* tetragonal Cu2STe (P-4m2): DFT (r2SCAN) (remark: without LO-TO splitting) highest-frequency Γ mode without LO–TO splitting 327 cm⁻¹
* cubic PdAuIn2 (Fm-3m), on the lattice of PdNiIn2: DFT (r2SCAN) (remark: without LO-TO splitting) highest-frequency Γ mode without LO–TO splitting 166 cm⁻¹
* orthorhombic Li2Zn (Cmcm): DFT-PBEsol (remark: without LO-TO splitting) highest-frequency Γ mode without LO–TO splitting 423 cm⁻¹
* tetragonal ZrNi6Al (P4/mmm), at 8 GPa: EAM (force field) (remark: without LO-TO splitting) highest-frequency Γ mode without LO–TO splitting 357 cm⁻¹
* orthorhombic Hg3SeTe2 (Pmm2): DFT-PBEsol (remark: without LO-TO splitting) highest-frequency Γ mode without LO–TO splitting 165 cm⁻¹
* orthorhombic HgZn2Te3 (C222_1): DFT (r2SCAN) (remark: without LO-TO splitting) highest-frequency Γ mode without LO–TO splitting 183 cm⁻¹
* PtSe2 (R-3m), at 0.5 GPa: rVV10 (remark: without LO-TO splitting) highest-frequency Γ mode without LO–TO splitting 212 cm⁻¹
* orthorhombic Li3Lu2ScPt3Ge3 (Imm2): DFT (r2SCAN) (remark: without LO-TO splitting) highest-frequency Γ mode without LO–TO splitting 381 cm⁻¹
* Rb2AuBr (Cmcm), on the lattice of Rb2AuCl: DFT (r2SCAN) (remark: without LO-TO splitting) highest-frequency Γ mode without LO–TO splitting 120 cm⁻¹
* tetragonal Sr2TiRuO6 (I4/m): DFT (r2SCAN) (remark: without LO-TO splitting) highest-frequency Γ mode without LO–TO splitting 805 cm⁻¹
* monoclinic GeBiTe2Se (C2), +1% biaxial strain in the (001) plane: HSE06+D3(BJ) (remark: without LO-TO splitting) highest-frequency Γ mode without LO–TO splitting 312 cm⁻¹
* BeCd3TeS3 (R3m): PET-MAD-S 1.6 (machine-learned potential) (remark: without LO-TO splitting) highest-frequency Γ mode without LO–TO splitting 479 cm⁻¹